Computed values

| Crystal | Symmetry | Theory | Drude plasma energy ħω_p [eV] |
|---|---|---|---|
| Pd3CuIn4 | Im-3m | r2SCAN, from the optical spectrum | 7.44 |
| ordered Zr0.5Ti0.5N | R-3m | r2SCAN+rVV10, from the optical spectrum | 7.56 |
| MgZr3CN3 | Pm-3m | r2SCAN, from the optical spectrum | 4.57 |
| Nd14Bi6O15 | P-4m2 | r2SCAN, from the optical spectrum | 4.15 |
| NiCu3Ga4Al4 | R-3m | r2SCAN, from the optical spectrum | 7.66 |
| ScZrN | P-6m2 | r2SCAN+rVV10, from the optical spectrum | 2.19 |
| Ti5NbC6 | C2/m | r2SCAN, from the optical spectrum | 4.65 |
| Nd2BiO2 | I4/mmm | r2SCAN, from the optical spectrum | 4.41 |